r2SCAN+U predicts that SrLa<sub>2</sub>Mn<sub>2</sub>O<sub>7</sub> [#139] has a spin polarisation of current of 100 %.

DFT (r2SCAN) predicts that Na<sub>4</sub>Np<sub>3</sub>TiS<sub>8</sub> [#166] has a spin polarisation of current of 100 %.

r2SCAN+U gives Sr6Mn2RuO12 [C2/m] a spin polarisation of current of 100 %.

r2SCAN+rVV10 predicts that Pu<sub>2</sub>Br<sub>5</sub> [#11] has a spin polarisation of current of 100 %.

r2SCAN+U gives NiSbO<sub>4</sub> [#109] a spin polarisation of current of 100 %.

r2SCAN+U predicts that Ag<sub>2</sub>NiF<sub>6</sub> [#136] has a spin polarisation of current of 100 %.

r2SCAN+U predicts that BaLa2Mn2O7 [I4/mmm] has a spin polarisation of current of 100 %.

r2SCAN+rVV10 gives Tl<sub>3</sub>AgU<sub>2</sub>Te<sub>6</sub> [#12] a spin polarisation of current of 100 %.